GGA-PBEsol predicts that a neutral vacancy on the Pd sublattice (V_Pd) (site 1 of 4) in In2Pd9La (space group No. 123) (24-site supercell, all Δμ = 0 relative to the elemental phases) has a defect formation energy of 1.30 eV.